Calculated properties

Crystal	Symmetry	Theory	Computed band gap [eV]
K4 Mg1 N8 U3	R-3m	HSE06	2.58